First-principles data

[DFT (r2SCAN)] LaTa2NbN6 (Pnma): average volume per atom = 13.3 A^3/atom
[DFT (r2SCAN)] HfV6Rh (P4/mmm): ρ = 8.34 g/cm3, signed distance to the hull of all other phases (positive above) = 173 meV/atom, cohesive energy E_c = 5.05 eV atom⁻¹, DOS(E_F) = 0.97 per eV per atom
[DFT (r2SCAN)] Ca4MgAgSi2 (I4/mcm): bulk modulus B = 47 GPa
[r2SCAN+U] Ni2WO6 (P-3): average volume per atom = 13.1 A^3/atom
[GW (G₀W₀@HSE06)] Rb3SeS2 (Immm), start: HSE06: theoretical band gap E_g = 3.95 eV
[DFT (r2SCAN)] Nb3Ni2Si3 (Cmcm): ρ = 7.18 g/cm3, signed distance to the hull of all other phases (positive above) = 13 meV/atom, cohesive energy E_c = 6.07 eV atom⁻¹, DOS(E_F) = 0.47 per eV per atom
[r2SCAN+DMFT at 600 K] TiVN2 (Pmmn): magnetic-ion share of the DMFT DOS at the gap edge where that share is smaller (0 if gapless or if a wide band sets the gap) = 0.00 %
[DFT (r2SCAN)] Ba2OsC2 (P-3m1): formation energy = -0.06 eV atom⁻¹
[DFT (r2SCAN)] Y2Si5 (P-62m): ρ = 3.87 g/cm3, signed distance to the hull of all other phases (positive above) = 140 meV/atom, cohesive energy E_c = 4.92 eV atom⁻¹, DOS(E_F) = 0.24 per eV per atom
[r2SCAN+rVV10] Nb4SiS8 (F-43m): ρ = 4.45 g/cm3, signed distance to the hull of all other phases (positive above) = 87 meV/atom, cohesive energy E_c = 5.48 eV atom⁻¹, DOS(E_F) = 0.37 per eV per atom
[PBEsol+DMFT at 600 K with a fixed double counting, paramagnetic] NaTlMgTiNbTe5 (Pm), double counting: fixed, bands: pbesol, kelvin: 600: paramagnetic DMFT band gap = 0.0 eV, m*/m_band (DMFT) = 1.89, γ per formula unit (DMFT) = 26.0 mJ/(mol K²), largest screened local moment along one axis from paramagnetic DMFT = 0.93 μB, largest equal-time local moment ⟨m_z²⟩^(1/2) from dynamical mean-field theory (DMFT) = 1.80 μB
[DFT (r2SCAN)] TiGe2N4 (Imma): average volume per atom = 10.2 A^3/atom
[PBEsol+DMFT at 600 K] CuZn3Ti4N8 (P1), double counting: following, bands: pbesol, kelvin: 600: magnetic-ion share of the DMFT DOS at the gap edge where that share is smaller (0 if gapless or if a wide band sets the gap) = 0.00 %
[DFT (r2SCAN)] zircon-type YCrO4: ρ = 4.31 g/cm3, signed distance to the hull of all other phases (positive above) = -14 meV/atom, cohesive energy E_c = 6.00 eV atom⁻¹
[r2SCAN+rVV10] Ru2VO7 (P4_2/mmc): average volume per atom = 11.8 A^3/atom
[the learned potential PET-OMATPES, at its own relaxed structure and not DFT's] CoSnAs (Pmn21): MLIP-relaxed volume = 17.60 A^3/atom, ML-potential energy of formation for structures optimised with the same potential = -0.097 eV atom⁻¹, energy relative to competing phases from a machine-learning potential at its own optimized geometries = 56 meV/atom